First-principles data

Within HSE, the complex formed by a silicon dopant on a hafnium site and a zirconium dopant on a hafnium site in hafnium oxide (space group #29) (charge -1, spin 1/2, about C1 symmetry, nucleus: Hf with 7 O at 2.11 to 2.25 Å, 3.28 Å from the atom with the most spin) (remark: the electron may be partly the host's own) is found to have a net spin within the atom's Voronoi cell of 0.007 electrons and an integrated d spin density inside the atomic PAW sphere of 0.007 electrons.

Within r²SCAN on HSE06 geometries, the complex formed by an oxygen dopant on a carbon site and a titanium dopant on a silicon site in 4H-silicon carbide (space group #186) (4H polytype, charge -1, spin 1/2, on the hexagonal site of C and the quasi-cubic site of Si, about Cs symmetry, nucleus: Si with 4 C at 1.84 to 1.91 Å, 3.34 Å from the atom with the most spin, mean of 2 alike) is found to have a net spin within the atom's Voronoi cell of 0.006 electrons.